Simulation summary

alpha-Al2O3 (R-3c), Cl on O's site next to F on O's site, charge +1, spin 1/2, about C1 symmetry, nucleus: Cl with 4 Al at 2.17 to 2.30 Å, part of the defect, 3.86 Å from the atom with the most spin by PBEsol on HSE06 geometries (remark: this charge is never the stable one; the isotropic part lacks core polarization; in a test radical the isotropic part was over 25% off the all-electron value) -> ³⁵Cl isotropic HFCC 45.8 MHz, ³⁵Cl dipolar hyperfine constant T (A∥ = a_iso + 2T) 1.22 MHz
monoclinic ZrO2 (P21/c), Cl on O's site next to Mg on Zr's site, charge 0, spin 1/2, on the O site with 3 Zr at a mean 2.09 Å, about C1 symmetry, nucleus: O with 3 Zr at 2.06 to 2.17 Å, 2.56 Å from the atom with the most spin by PBEsol on HSE06 geometries (remark: this charge is never the stable one) -> ¹⁷O isotropic hyperfine coupling constant -10.4 MHz, ¹⁷O dipolar hyperfine coupling T (A∥ = a_iso + 2T) -19.0 MHz, integrated spin magnetization in the atom's Voronoi volume 0.121 electrons
Al0.25Ga0.75N capped with Si3N4 on its polar surfaces, N atom (bonded to 1 H at 1.05 Å, 1 N at 1.52 Å and 2 Si at 1.92 to 1.96 Å; 1.5 Å from the defect's centre; 2.2 Å into the amorphous Si3N4 from the interface at the metal face (0001) of Al0.25Ga0.75N) at an N dangling bond (backed by two Si and one Ga) (charge +1; 1.4 Å into the amorphous Si3N4 from the interface at the metal face (0001) of Al0.25Ga0.75N) in a stack by PBEsol ΔSCF on HSE06 geometries (remark: atoms' shifts narrowly missed their lab check; one small model of the interface; includes this model's interface dipole) -> N 1s CLS vs. the mean BE in the defect-free Al0.25Ga0.75N interior 3.42 eV, ΔE_init(N 1s) relative to the mean binding energy inside defect-free Al0.25Ga0.75N 3.04 eV, final-state contribution to the N 1s binding-energy shift relative to the mean line inside defect-free Al0.25Ga0.75N 0.38 eV
pristine InAs(110), band of the rock of CH3 bonded to N (the lower in wavenumber of 2 such; 3 modes per cell) at the reacting site after the step SiMe3(NMe2) → SiMe3* + NMe2*, 1.6 nm² cell by GGA-PBEsol (remark: not checked against measurements; the product may have lower forms) -> per-cell infrared absorption intensity for light polarized normal to the surface 1.4 km/mol